Computed values

When HCOOH* → COOH* + H* on acac-precovered Rh(111) (1.9 acac/nm²) (1.57 nm² cell, acac: acetylacetonate) is calculated with rev-vdW-DF2 (remark: not checked against measurements), the reaction energy relative to isolated adsorbed species, without coadsorbate interactions is -0.79 eV.
We ran optB88-vdW//rev-vdW-DF2 on the elementary step Al(CH3)3Cl(ads) + Cu(ads) → Al(CH3)2Cl(ads) + Cu(CH3)(ads) on η2-CuAl(001) (Al/Cu termination, axes b < c < a) (remark: this method puts whole depositions too far uphill) and found that its reaction energy relative to isolated adsorbed species, without coadsorbate interactions is -0.68 eV.
We ran RPBE//rev-vdW-DF2 on the reaction Ni(CH2CHCH2)(Cp)* → Ni(cyclo[CCHCHCHCH])(CH2CHCH2)* + H* on Al-terminated Ni2Al3(10-11) (remark: this method puts whole depositions too far uphill; an adsorbate's ring lies on the surface, and has nearly left its metal) and found that its reaction energy relative to isolated adsorbed species, without coadsorbate interactions is -1.93 eV.
We ran rev-vdW-DF2 on the reaction Zr(CH3C(CH2)CH3)CpCl2* → ZrCpCl2* + CH3C(CH2)CH3* on Al-terminated D023-ZrAl3(110) (remark: this method puts whole depositions too far uphill; a bond is so stretched that an adsorbate may be little more than its pieces) and found that its reaction energy relative to isolated adsorbed species, without coadsorbate interactions is -0.88 eV.